Within r2SCAN, the (010) surface of WPt5 in Cmmm (5.9 Å film) is found to have an average nearest-neighbor distance of 2.685 Å, a vertical distance between the film's topmost and bottommost nuclei of 3.675 Å and a shortest interatomic distance d_min of 2.683 Å. Within HSE06, the (10-10) surface of NaICl2 in P63/mmc (7.6 Å film) is found to have an average nearest-neighbor distance of 2.608 Å, a vertical distance between the film's topmost and bottommost nuclei of 6.370 Å and a shortest interatomic distance d_min of 2.557 Å. the (100) ScZr2Co surface in Pnma, No. 62 (15.4 Å slab) was studied in r2SCAN, where its average nearest-neighbor distance equals 2.495 Å, its vertical distance between the film's topmost and bottommost nuclei equals 14.29 Å and its shortest interatomic distance d_min equals 2.369 Å. the (11-20) PdNiCu2 surface in R-3m, No. 166 (5.2 Å slab) was studied in PBEsol, where its average nearest-neighbor distance equals 2.418 Å, its vertical distance between the film's topmost and bottommost nuclei equals 4.165 Å and its shortest interatomic distance d_min equals 2.308 Å. Within HSE06, the (110) KLiZnO2 surface in C2/m, No. 12 (9.4 Å slab) is found to have an average nearest-neighbor distance of 1.986 Å, a vertical distance between the film's topmost and bottommost nuclei of 9.111 Å and a shortest interatomic distance d_min of 1.736 Å. the (11-20) Cd2Zn2S3Te surface in R3m, No. 160 (6.1 Å slab) was studied in r2SCAN, where its average nearest-neighbor distance equals 2.405 Å, its vertical distance between the film's topmost and bottommost nuclei equals 5.224 Å and its shortest interatomic distance d_min equals 2.254 Å. Within HSE06, the (100) Cd4HgS4Te surface in Imm2, No. 44 (6.4 Å slab) is found to have an average nearest-neighbor distance of 2.528 Å, a vertical distance between the film's topmost and bottommost nuclei of 5.017 Å and a shortest interatomic distance d_min of 2.474 Å. Within r2SCAN, the (11-20) surface of CsIrS2 in P63/mmc (7.5 Å film) is found to have an average nearest-neighbor distance of 2.575 Å, a vertical distance between the film's topmost and bottommost nuclei of 7.192 Å and a shortest interatomic distance d_min of 2.254 Å. the (100) AgPS surface in Pnma, No. 62 (5.9 Å slab) was studied in HSE06, where its average nearest-neighbor distance equals 2.184 Å, its vertical distance between the film's topmost and bottommost nuclei equals 3.942 Å and its shortest interatomic distance d_min equals 2.063 Å. Within PBEsol, the (10-10) NbMoCo4 surface in P-3m1, No. 164 (8.1 Å slab) is found to have an average nearest-neighbor distance of 2.380 Å, a vertical distance between the film's topmost and bottommost nuclei of 6.863 Å and a shortest interatomic distance d_min of 2.212 Å. Within r2SCAN, the (10-10) YCoGa surface in P-62m, No. 189 (17.9 Å slab) is found to have an average nearest-neighbor distance of 2.608 Å, a vertical distance between the film's topmost and bottommost nuclei of 16.59 Å and a shortest interatomic distance d_min of 2.490 Å. the (10-11) A-type La2O3 surface (5.9 Å slab) was studied in HSE06, where its average nearest-neighbor distance equals 2.271 Å, its vertical distance between the film's topmost and bottommost nuclei equals 4.554 Å and its shortest interatomic distance d_min equals 2.211 Å. Within r2SCAN, the (110) surface of TaOsSb in F-43m (10.9 Å film) is found to have an average nearest-neighbor distance of 2.606 Å, a vertical distance between the film's topmost and bottommost nuclei of 9.231 Å and a shortest interatomic distance d_min of 2.499 Å. The (110) surface of CaBiO2I in Cmcm (5.2 Å film) was studied in HSE06, where its average nearest-neighbor distance equals 2.365 Å, its vertical distance between the film's topmost and bottommost nuclei equals 3.585 Å and its shortest interatomic distance d_min equals 2.149 Å. Within r2SCAN, the (110) ThAu2In surface in Fm-3m, No. 225 (7.5 Å slab) is found to have an average nearest-neighbor distance of 3.042 Å, a vertical distance between the film's topmost and bottommost nuclei of 5.133 Å and a shortest interatomic distance d_min of 2.985 Å. the (110) NbAu2Ag surface in P4/mmm, No. 123 (4.1 Å slab) was studied in r2SCAN, where its average nearest-neighbor distance equals 2.808 Å, its vertical distance between the film's topmost and bottommost nuclei equals 2.102 Å and its shortest interatomic distance d_min equals 2.729 Å.